First-principles data

PBEsol run on aluminum nitride AlN (No. 186), ordered alloy formed by replacing 1 out of every 8 N atoms with O, wurtzite structure, neutral Al₈N₇O cell (P1 symmetry), tensile loading along [0001] with all other stress components relaxed to zero (remark: not checked against measurements; may be of another magnetic state; the cell distorts with no load, and only one orientation of that was followed; a metastable form, as the cell has a lower one with no load; earlier instabilities weren't tested) finished: ideal tensile strength change (σ_alloy − σ_host)/σ_host = -32.0 %
r2SCAN run on Mo (Im-3m), ordered alloy with Ti on 1 of 16 Mo sites, neutral Mo15Ti cell of symmetry Pm-3m, in tension along [100], other stresses relaxed (remark: not checked against measurements; earlier instabilities weren't tested; too small to tell from the k-mesh's error) finished: ideal tensile strength change (σ_alloy − σ_host)/σ_host = -0.4 %